Computed values

clean TiN(100), reaction imidazole → C3H3N2* + H* (by C-H scission, on the surface's metal atoms), 1.16 nm² cell / optB88-vdW//r2SCAN+rVV10 (remark: not checked against measurements; its electronic state is in doubt) / ΔE_r for forming the adsorbed products from the non-interacting reactants: -0.80 eV
β-Si3N4 (0001) slab with 6.0 surface NH2 and 6.0 surface NH per square nanometer, etch step (*N)2SiF2 + H2O(g) → (*N)SiF2(OH) + *NH (H2O breaking the Si-N back bond; once the site has reacted with 1 HF; the site also has a dative bond to *NH2), 1.50 nm² cell / r2SCAN+rVV10 (remark: not checked against measurements; other bonds change too) / reaction energy from the separated reactants to the product, at the best site found: -1.30 eV
the reaction AlH3(N(CH3)3)* → AlH3* + N(CH3)3* on Al/Sc-terminated Al3Sc(111) / optB88-vdW//rev-vdW-DF2 (remark: this method puts whole depositions too far uphill) / ΔE_rxn (species adsorbed separately): -0.02 eV
bare Mo(110) surface, reaction EtOH → C2H5O* + H* (by C-H scission; EtOH = ethanol), 1.12 nm² cell / r2SCAN+rVV10 (remark: not checked against measurements) / ΔE_r for forming the adsorbed products from the non-interacting reactants: -1.66 eV
hydroxylated wurtzite ZnO(0001) (5.6 bridging OH nm⁻²), reaction O-H* + SiH2Cl2 → O-SiH2Cl* + HCl (first ligand exchange), 1.08 nm² cell / r2SCAN+rVV10 (remark: not checked against measurements; the polar slab has an unscreened field) / reaction energy for the lowest-energy site found, between separated reactants and separated products: -0.76 eV
the reaction CH2CH* → CH2C* + H* on Mo/Si-terminated tetragonal MoSi2(110) / rev-vdW-DF2 (remark: not checked against measurements) / ΔE_rxn (species adsorbed separately): -0.29 eV
reaction Rh(EtCp)(cod)* → Rh(EtCp)* + cod* on Rh(111), cod: 1,5-cyclooctadiene / optB88-vdW//rev-vdW-DF2 (remark: this method puts whole depositions too far uphill) / ΔE_rxn (species adsorbed separately): -1.31 eV
CH2CN* dissociation into CH2* and CN* on the Al/Co-terminated CoAl(110) surface / optB88-vdW//rev-vdW-DF2 (remark: not checked against measurements) / ΔE_rxn (species adsorbed separately): 0.16 eV
elementary step Al(C2H5)3F* + TiF3* → Al(C2H5)2F* + Ti(C2H5)F3* on the Al-terminated (110) surface of γ-TiAl / optB88-vdW//rev-vdW-DF2 (remark: this method puts whole depositions too far uphill) / ΔE_rxn (species adsorbed separately): -0.82 eV
amorphous Si36N22C28H54 (SiCN:H, [H] = 39 at.%), reaction Si-H + HBr → Si-Br + H2 of one molecule with one Si-H bond, lowest found in a search over such bonds / PBE0-D3(BJ) on r2SCAN+rVV10 geometries (remark: the same calculation in r2SCAN+rVV10 missed its lab check on reaction energies; the glass is a bond-switching model) / net reaction energy (zero at infinitely separated molecule and glass, byproduct evolved as free gas, exothermic negative): -1.20 eV
splitting of surface-bound CH2N into surface-bound HCN and one hydrogen adatom on the nickel/silicon-terminated (010) face of NiSi (b the shortest axis, c the longest) / r2SCAN+rVV10//rev-vdW-DF2 (remark: not checked against measurements) / ΔE_rxn (species adsorbed separately): -0.03 eV
the reaction Ir(chd)* + O* → Ir(cyclo[CH2CHCHCHCHCH])* + OH* on Ir(111), chd: 1,3-cyclohexadiene / rev-vdW-DF2 (remark: this method puts whole depositions too far uphill) / ΔE_rxn (species adsorbed separately): 0.17 eV